{"compound": "Ga4B9N9Se4", "space_group": "P3m1", "method": "r²SCAN+rVV10", "theoretical density [g/cm³]": 3.74, "signed distance to the hull of all other phases (positive above) [meV/atom]": 5}
{"compound": "H2SO4", "space_group": "C2/c", "method": "r2SCAN", "theoretical density [g/cm³]": 2.09, "signed distance to the hull of all other phases (positive above) [meV/atom]": -32}
{"compound": "GeAs2O4F2", "space_group": "C2/c", "method": "PBE", "theoretical density [g/cm³]": 3.04, "crystal binding energy relative to isolated atoms [eV atom⁻¹]": 4.35}
{"compound": "TlBiSeBr2", "space_group": "Pnma", "method": "r²SCAN+rVV10", "theoretical density [g/cm³]": 6.88, "signed distance to the hull of all other phases (positive above) [meV/atom]": -10, "crystal binding energy relative to isolated atoms [eV atom⁻¹]": 2.89}
{"compound": "Dy3Ir3Sb2", "space_group": "Cmcm", "method": "PBE", "theoretical density [g/cm³]": 12.54, "signed distance to the hull of all other phases (positive above) [meV/atom]": 162, "Fermi-level density of states [per eV per atom]": 0.56}
{"compound": "Na4Pt2Be", "space_group": "I4/mmm", "method": "r²SCAN+rVV10", "theoretical density [g/cm³]": 5.26, "signed distance to the hull of all other phases (positive above) [meV/atom]": 161, "crystal binding energy relative to isolated atoms [eV atom⁻¹]": 3.09, "Fermi-level density of states [per eV per atom]": 0.25}
{"compound": "NaHF2", "space_group": "I4/mcm", "method": "r2SCAN", "theoretical density [g/cm³]": 2.70, "signed distance to the hull of all other phases (positive above) [meV/atom]": 18, "crystal binding energy relative to isolated atoms [eV atom⁻¹]": 3.66, "expt.": "NaHF2 (R-3m): density 2.14 g/cm³"}
{"compound": "ordered In0.5Al0.5S", "space_group": "I4/mcm", "method": "r2SCAN", "theoretical density [g/cm³]": 3.75, "crystal binding energy relative to isolated atoms [eV atom⁻¹]": 3.98, "Fermi-level density of states [per eV per atom]": 0.015}